{"formula": "diamond cubic Si", "case": "Au_Si–Sn_Si pair, charge +1, spin 1, about C3v symmetry, nucleus: Si with 4 Si at 2.34 to 2.36 Å, 3.91 Å from the atom with the most spin, mean of 6 alike", "xc": "DD-PBE0 on HSE06 geometries", "remark": "the ground state is unsure", "site spin magnetisation (Voronoi-cell integration) [electrons]": 0.036}
{"formula": "amorphous In-Ga-Zn oxide (In:Ga:Zn = 1:3:6)", "case": "Zn atom (neighbours O at 1.93, 2.00 and 2.01 Å; H at 1.64 Å; nearest metal Zn at 2.93 Å; 1.64 Å from the defect) at an O vacancy holding one H (charge +1; as H on metal; the missing O was bonded to 4 Zn; nearest metals Zn at 1.8 Å, Zn at 2.1 Å, Zn at 2.7 Å, Zn at 2.8 Å and Ga at 3.5 Å)", "xc": "LAK ΔSCF on r2SCAN geometries", "remark": "not checked against measurements; a learned potential made the glass; without the cell's charged background, about 0.2 eV higher per unit of positive charge", "Zn 2p core-level binding energy shift relative to the Zn average in the defect-free film [eV]": 0.24}
{"formula": "β-Ga2O3", "sg": "C2/m", "case": "Li_Ga–Li_i pair, charge 0, spin 1/2, on the Ga site with 4 O at a mean 1.84 Å, about C1 symmetry, nucleus: Li with 3 O at 1.79 to 1.95 Å, 1 Li at 2.24 Å and 1 Ga at 2.49 Å, part of the defect, 3.14 Å from the atom with the most spin", "xc": "r2SCAN on HSE06 geometries", "remark": "a lower, rearranged state exists", "isotropic HFCC of ⁷Li [MHz]": -0.04, "axial component b of the ⁷Li hyperfine tensor (A∥ = A_iso + 2b) [MHz]": 0.69, "site spin magnetisation (Voronoi-cell integration) [electrons]": 0.000}
{"formula": "first intermediate in the aqueous cleavage of the Si-Si bond of SiH2F-SiH3 (a cluster model of silicon) by water (helped by H3PO4)", "case": "3 further explicit waters, etchant at 1 mol/L, associative path; at this point: adduct", "xc": "ωB97M-V/SMD//B3LYP-D4", "Wiberg index of the scissile Si–Si bond to the leaving group": 0.83, "IAO atomic charge at the Si centre [e]": 1.03, "charge of the departing Si atom in the intrinsic atomic orbital basis [e]": 0.19, "Wiberg bond order of the new Si–O bond": 0.62}